{"compound": "La2SeS3", "space_group": "Imm2", "method": "evGW@r2SCAN", "computed band gap [eV]": 3.42}
{"compound": "orthorhombic Ge2 Se2 Sn1 Te1", "space_group": "No. 36", "system": "(010) face, 9.1 Å thick", "method": "N12-SX", "computed band gap [eV]": 1.13}
{"compound": "monoclinic F1 N5 Y6", "space_group": "No. 12", "system": "(010) face, 10.3 Å thick", "method": "PBEsol", "computed band gap [eV]": 0.00}
{"compound": "orthorhombic La2 Ni3", "space_group": "No. 64", "system": "(110) face, 6.6 Å thick", "method": "vdW-DF", "computed band gap [eV]": 0.00}
{"compound": "hexagonal Au1 Ba1 O2", "space_group": "No. 194", "system": "(11-20) face, 8.4 Å thick", "method": "PBEsol", "remark": "doubtful: a missing or small moment may come from starting with too little spin, or none", "computed band gap [eV]": 0.00}
{"compound": "FeCoNi3", "space_group": "R3m", "system": "(11-20) surface, 7.4 Å film", "method": "PBEsol", "computed band gap [eV]": 0.00}
{"compound": "trigonal Ni1 O6 Ru1 Sr1", "space_group": "No. 149", "method": "HSE06", "computed band gap [eV]": 0.00}
{"compound": "SrAs", "space_group": "P-6m2", "system": "(11-20) surface, 9.6 Å film", "method": "HSE06", "computed band gap [eV]": 0.30}
{"compound": "tetragonal Ba5 Ca1 Mg4", "space_group": "No. 123", "system": "(110) face, 12.2 Å thick", "method": "PBEsol", "computed band gap [eV]": 0.00}
{"compound": "tetragonal Ca1 Co1 F4", "space_group": "No. 88", "system": "(001) face, 5.5 Å thick", "method": "PBEsol", "computed band gap [eV]": 0.74}
{"compound": "rhombohedral C3 W4", "space_group": "No. 166", "system": "(11-20) face, 7.5 Å thick", "method": "HSE06", "computed band gap [eV]": 0.00}
{"compound": "monoclinic Cd1 H1 K2 Sb1", "space_group": "No. 11", "system": "(010) face, 7.2 Å thick", "method": "HSE06", "computed band gap [eV]": 1.84}